| Formula | System | Theory | Remark | Arrhenius activation energy of the reaction from the adsorbed state (250 °C) [eV] | Log10 of the prefactor of the reaction from the adsorbed state in s⁻¹ (250 °C) | Log10 of the rate constant of the reaction from the adsorbed state in s⁻¹ (250 °C) | Log10 of the reverse rate constant in s⁻¹ (250 °C) | Arrhenius activation energy of desorption of the gaseous product (250 °C) [eV] | Log10 of the prefactor of desorption of the gaseous product in s⁻¹ (250 °C) |
|---|---|---|---|---|---|---|---|---|---|
| OH-terminated amorphous SiO2 (4.1 OH nm⁻²) | reaction O-H* + Ru(EtCp)2 → O-Ru(EtCp)* + EtCpH (Ru(EtCp)2 = bis(ethylcyclopentadienyl)ruthenium) at a full inhibitor layer of (dimethylamino)trimethylsilane (bound by SiMe3(NMe2) + H* → SiC3H9* + C2H7N; 2.8 per nm²), less one molecule per cell,, 10 Pa gas pressure, 1.45 nm² cell | transition-state theory on r²SCAN+rVV10 | not checked against measurements; one patch of a glass that a learned potential made; the slab has a lower form; with estimated vibrations | 2.45 | 11.1 | -12.5 | 2.8 | 1.32 | 17.7 |